{"formula": "In2GaAlSb4", "sg": "Pmm2, No. 25", "case": "substitutional Mg impurity at the In site (Mg_{In}), 1 in 8", "xc": "DFT-PBEsol", "substitutional energy [eV]": -0.03}
{"formula": "In4Al2B2SbAs7", "sg": "Amm2, No. 38", "xc": "DFT-r2SCAN", "calculated energy band gap [eV]": 0.47}